Calculated properties

When the reaction ScBr3* + AlI2* → AlBrI2* + ScBr2* on Al/Sc-terminated Al3Sc(111) is calculated with rev-vdW-DF2 (remark: the barrier may be too low, as DFT didn't follow the whole path), the Sc-Br bond length in the transition state (breaking bond) is 3.23 Å, the Br–Al distance in the transition state, forming bond is 2.60 Å, the ν‡ (magnitude of the imaginary frequency, fixed slab) is 32 1/cm, the q_ads(TS), net Bader charge is -0.98 e and the zero-point energy contribution to the forward activation barrier is -0.01 eV.